First-principles data

Q: What does r2SCAN give for Rh3Pt in Pm-3m?
A: The minimum Rh–Pt interatomic distance is 2.71 Å and the NN Rh–Rh separation is 2.71 Å.

Q: What does r2SCAN give for Ca2EuCu2O4Cl2 in I4/mmm?
A: The minimum Cu–O interatomic distance is 1.95 Å, the minimum Ca–O interatomic distance is 2.50 Å, the minimum Eu–O interatomic distance is 2.53 Å and the minimum Cu–Cl interatomic distance is 2.77 Å.

Task: estimate the r²SCAN+rVV10 result for C8H12CuN2O8S2 in P21/c.
Answer: minimum N–Cu interatomic distance 1.95 Å

Task: estimate the r2SCAN result for BaCu5P3 in Cmcm.
Answer: minimum Cu–P interatomic distance 2.32 Å, NN Cu–Cu separation 2.44 Å and minimum Ba–P interatomic distance 3.22 Å

Task: estimate the r2SCAN result for Sc2Rh5Ge in Pbam.
Answer: minimum Rh–Ge interatomic distance 2.53 Å and minimum Sc–Rh interatomic distance 2.69 Å

Q: What does r²SCAN+U give for CsBa2MoF8 in P2/m?
A: The minimum Mo–F interatomic distance is 2.07 Å, the minimum Ba–F interatomic distance is 2.56 Å and the minimum Cs–F interatomic distance is 2.80 Å.

Q: What does r2SCAN give for HfTiFeIr in F-43m?
A: The minimum Hf–Ir interatomic distance is 2.72 Å and the minimum Ti–Fe interatomic distance is 2.72 Å.

Q: What does r²SCAN+rVV10 give for Sr2Ag4GeSb3 in P-4m2?
A: The minimum Ag–Sb interatomic distance is 2.69 Å, the minimum Ag–Ge interatomic distance is 2.78 Å and the minimum Sr–Sb interatomic distance is 3.46 Å.

Task: estimate the r2SCAN result for La2CuAl3 in Fmmm.
Answer: minimum Cu–Al interatomic distance 2.57 Å and minimum La–Al interatomic distance 3.28 Å

Task: estimate the r²SCAN+U result for U2Am3O10 in C2/m.
Answer: minimum U–O interatomic distance 2.20 Å and minimum Am–O interatomic distance 2.35 Å

Task: estimate the r2SCAN result for La2Ni3Ge5 in Ibam.
Answer: minimum Ni–Ge interatomic distance 2.39 Å and minimum La–Ge interatomic distance 3.02 Å

Q: What does r²SCAN+U give for KCeCdBr6 in P-31c?
A: The minimum Cd–Br interatomic distance is 2.80 Å, the minimum Ce–Br interatomic distance is 2.93 Å and the minimum K–Br interatomic distance is 3.30 Å.

Task: estimate the r²SCAN+rVV10 result for C11H10N2O4 in P-1.
Answer: minimum H–N interatomic distance 1.03 Å, minimum H–O interatomic distance 1.03 Å, minimum C–H interatomic distance 1.07 Å, minimum C–O interatomic distance 1.22 Å, minimum C–N interatomic distance 1.34 Å and NN C–C separation 1.36 Å

Task: estimate the r2SCAN result for MnAu5 in P-62m.
Answer: NN Au–Au separation 2.83 Å and minimum Mn–Au interatomic distance 2.89 Å

Q: What does r²SCAN+rVV10 give for ThReI in R-3m?
A: The NN Re–Re separation is 2.51 Å, the minimum Th–Re interatomic distance is 3.00 Å and the minimum Th–I interatomic distance is 3.33 Å.

Q: What does r2SCAN give for KNa2CrH6 in P21/c?
A: The minimum Cr–H interatomic distance is 1.71 Å, the minimum Na–H interatomic distance is 2.26 Å and the minimum K–H interatomic distance is 2.45 Å.

Q: What does r2SCAN give for YMg3Ni2 in C2/m?
A: The NN Ni–Ni separation is 2.30 Å, the minimum Mg–Ni interatomic distance is 2.60 Å and the minimum Y–Ni interatomic distance is 2.72 Å.

Task: estimate the r²SCAN+rVV10 result for Rb2CaSn2S4 in C2/m.
Answer: minimum Sn–S interatomic distance 2.49 Å, minimum Ca–S interatomic distance 2.81 Å and minimum Rb–S interatomic distance 3.21 Å

Q: What does r2SCAN give for La3IrAu in Pnma?
A: The minimum La–Ir interatomic distance is 2.75 Å and the minimum La–Au interatomic distance is 3.17 Å.

Q: What does r²SCAN+rVV10 give for Na2LiTlBr4 in Cmcm?
A: The minimum Li–Br interatomic distance is 2.46 Å, the minimum Na–Br interatomic distance is 2.89 Å and the minimum Tl–Br interatomic distance is 3.35 Å.

Q: What does r2SCAN give for Rb4SrCd3F12 in Im-3m?
A: The minimum Cd–F interatomic distance is 2.16 Å, the minimum Sr–F interatomic distance is 2.33 Å and the minimum Rb–F interatomic distance is 3.18 Å.

Task: estimate the r2SCAN result for HfVB4 in P6/mmm.
Answer: NN B–B separation 1.77 Å, minimum V–B interatomic distance 2.32 Å and minimum Hf–B interatomic distance 2.49 Å

Q: What does r²SCAN+rVV10 give for CsCe2S6 in Immm?
A: The NN S–S separation is 2.09 Å, the minimum Ce–S interatomic distance is 2.80 Å and the minimum Cs–S interatomic distance is 3.54 Å.

Q: What does r²SCAN+U give for LaCoB3O7 in Cmme?
A: The minimum B–O interatomic distance is 1.41 Å, the minimum Co–O interatomic distance is 1.99 Å and the minimum La–O interatomic distance is 2.52 Å.

Task: estimate the r2SCAN result for RbNaAgH3 in P21/m.
Answer: minimum Ag–H interatomic distance 1.75 Å, minimum Na–H interatomic distance 2.34 Å and minimum Rb–H interatomic distance 2.85 Å

Q: What does r²SCAN+rVV10 give for C7H5FN3S4 in P-421m?
A: The minimum C–H interatomic distance is 1.09 Å, the minimum C–N interatomic distance is 1.31 Å, the minimum C–F interatomic distance is 1.34 Å, the NN C–C separation is 1.38 Å, the minimum N–S interatomic distance is 1.65 Å and the minimum C–S interatomic distance is 1.73 Å.

Q: What does r2SCAN give for Ta2Mn3Al in P63/mmc?
A: The NN Mn–Mn separation is 2.39 Å, the minimum Mn–Al interatomic distance is 2.52 Å and the minimum Ta–Mn interatomic distance is 2.89 Å.

Q: What does r²SCAN+rVV10 give for barium oxide in P63/m?
A: The minimum Ba–O interatomic distance is 2.56 Å.

Q: What does r2SCAN give for SrIrIn3 in Imma?
A: The minimum Ir–In interatomic distance is 2.59 Å and the minimum Sr–In interatomic distance is 3.55 Å.

Task: estimate the r²SCAN+U+rVV10 result for NaTlMnCl5 in C2/c.
Answer: minimum Mn–Cl interatomic distance 2.23 Å, minimum Na–Cl interatomic distance 2.63 Å and minimum Tl–Cl interatomic distance 2.93 Å

Task: estimate the r2SCAN result for ScMgZr2N in P4/mmm.
Answer: minimum Sc–N interatomic distance 2.24 Å, minimum Zr–N interatomic distance 2.26 Å and minimum Mg–Zr interatomic distance 3.18 Å

Task: estimate the r2SCAN result for EuGaSnH in P3m1.
Answer: minimum Ga–H interatomic distance 1.73 Å, minimum Eu–H interatomic distance 2.56 Å and minimum Ga–Sn interatomic distance 2.65 Å